Task: estimate the r2SCAN result for HgBiF₅ (space group C2/c, No. 15).
Answer: m* of holes at 14° from the normal to (001) 1.4 m_e, hole effective mass at 14° from the a axis 2.6 m_e and effective mass of holes in the b direction 14 m_e

Q: What does r2SCAN give for USc₂Tl₃S₆ (space group C2/m, No. 12)?
A: The hole effective mass at 2° from the a axis is 9.0 m_e, the effective mass of holes in the b direction is 14 m_e and the m* of holes at 2° from the normal to (001) is 29 m_e.

Task: estimate the r²SCAN+rVV10 result for RuBr2Cl2 (space group Cmmm).
Answer: effective mass of holes in the c direction 0.67 m_e, effective mass of holes in the b direction 7.2 m_e and effective hole mass parallel to a 7.8 m_e

Q: What does r2SCAN give for VPaScO₆ (space group C2, No. 5)?
A: The effective hole mass 2° away from the [101] direction is 5.1 m_e, the hole effective mass at 27° from the a axis is 13 m_e and the effective mass of holes in the b direction is 33 m_e.

Task: estimate the r2SCAN result for RhZnAgF₆ (space group P-31c, No. 163).
Answer: hole effective mass in the ab plane 5.6 m_e and effective mass of holes in the c direction 2.9 m_e

Q: What does r²SCAN+rVV10 give for C₁₈H₃₀CdN₄O₆S₂ (space group P-1, No. 2)?
A: The effective hole mass 2° away from the [10−1] direction is 4.0 m_e and the hole effective mass at 3° from the normal to the ac plane is 38 m_e.

Q: What does r²SCAN+rVV10 give for Mg₂P₂Se₆ (space group C2/m, No. 12)?
A: The m* of holes at 4° from the normal to (001) is 4.7 m_e and the effective hole mass at right angles to that direction is 0.62 m_e.

Q: What does r2SCAN give for LaAcCuO4 (space group I4mm)?
A: The hole effective mass in the ab plane is 1.5 m_e and the effective mass of holes in the c direction is 2.6 m_e.

Q: What does r2SCAN give for PtFeHf₂Sb₂ (space group I-42d, No. 122)?
A: The hole effective mass in the ab plane is 1.3 m_e and the effective mass of holes in the c direction is 4.8 m_e.

Q: What does r²SCAN+rVV10 give for AcFrPo₂ (space group R-3m, No. 166)?
A: The hole effective mass in the ab plane is 0.58 m_e and the effective mass of holes in the c direction is 2.5 m_e.

Task: estimate the r²SCAN+rVV10 result for KHg2AlS4 (space group I222).
Answer: effective mass of holes in the c direction 1.3 m_e, effective mass of holes in the b direction 1.8 m_e and effective hole mass parallel to a 2.5 m_e

Q: What does r2SCAN give for Al₂FeSe₃S (space group P1, No. 1)?
A: The effective mass of holes in the b direction is 3.4 m_e and the effective hole mass 18° away from the [10−1] direction is 42 m_e.